[harmonic transition-state theory on r2SCAN+rVV10//rev-vdW-DF2] reaction CH3OH* → CH3* + OH* on Ru(10-15) precovered with 1.8 PhEt per nm², 1.69 nm² cell, PhEt: ethylbenzene (remark: the same calculation in rev-vdW-DF2 missed its lab check on clean surfaces' barriers; only an estimate, as no saddle converged): decadic logarithm of the forward rate coefficient in s⁻¹ at 200 °C = -3.5, decadic logarithm of the forward rate coefficient in s⁻¹ at 300 °C = -0.6, decadic logarithm of the forward rate coefficient in s⁻¹ at 400 °C = 1.5, log₁₀(k_−1/s⁻¹), reverse step, per site with θ = 1 for each reacting adsorbate, T = 300 °C = -14.6, log10(reaction probability per collision from the gas) at 300 °C, site blocking by the layer ignored = -10.1
[LC-ωPBE-D3(BJ)/SMD//B3LYP-D4] aqueous-phase oxidation by peroxyacetic acid of the Si-Si bond in silicon modeled as a SiF3-SiH(SiH3)2 cluster, explicit solvation by 3 extra waters, 1 molar etchant, oxidation in more than one elementary step (remark: this method missed its lab check; the change with temperature is unreliable): common logarithm of the transition-state theory (TST) rate per bond per second in 1 molar etchant at 80 °C = 1.5